Computed values

Formula  Space group  Case  Theory  Remark  Result
ordered Ge₀.₅Si₀.₅O₂  I4₁md  neutral Si-on-Ge antisite (Si_Ge), 48-atom cell, from the pure elements  MACE-MPA-0 (machine-learned potential)  -  ΔE_f -2.92 eV
(100) RuPS surface  P2₁/c  5.3 Å film  rev-vdW-DF2  doubtful: it includes the strain energy of another functional's geometry  γ_surf 1.57 J/m2